According to r²SCAN, Al6Cr (space group Cmcm, No. 63) (wavelength: 633, thickness: 10) has a mean absorption cross section per unit volume of a small sphere in water at wavelengths from 400 to 700 nm of 7.1 μm² per μm³, a mean absorption cross section per unit volume of a small sphere in water at wavelengths from 700 to 1350 nm of 3.27 μm² per μm³ and a mean interband contribution to Im ε between 800 and 2500 nm of 48.2.
At the r²SCAN level, Ni4MgLi3O8 (space group R-3m, No. 166) shows a mean absorption cross section per unit volume of a small sphere in water at wavelengths from 400 to 700 nm of 11.7 μm² per μm³.
At the GGA-PBEsol level, Cr3SiB4 (space group Pmmm, No. 47) (wavelength: 633, thickness: 10) shows a mean absorption cross section per unit volume of a small sphere in water at wavelengths from 400 to 700 nm of 14.8 μm² per μm³, a mean absorption cross section per unit volume of a small sphere in water at wavelengths from 700 to 1350 nm of 3.5 μm² per μm³ and a mean interband contribution to Im ε between 800 and 2500 nm of 32.7.
According to GGA-PBEsol, AuCaP (space group P63/mmc, No. 194) (wavelength: 633, thickness: 10) has a mean absorption cross section per unit volume of a small sphere in water at wavelengths from 400 to 700 nm of 13.7 μm² per μm³, a mean absorption cross section per unit volume of a small sphere in water at wavelengths from 700 to 1350 nm of 2.84 μm² per μm³ and a mean interband contribution to Im ε between 800 and 2500 nm of 10.8.
At the GGA-PBEsol level, LaPd5 (space group P6/mmm) (wavelength: 633, thickness: 10) shows a mean absorption cross section per unit volume of a small sphere in water at wavelengths from 400 to 700 nm of 14.9 μm² per μm³, a mean absorption cross section per unit volume of a small sphere in water at wavelengths from 700 to 1350 nm of 4.3 μm² per μm³ and a mean interband contribution to Im ε between 800 and 2500 nm of 34.8.
At the r²SCAN level, MoSnO4 (space group I41md, No. 109) shows a mean absorption cross section per unit volume of a small sphere in water at wavelengths from 400 to 700 nm of 1.2 μm² per μm³.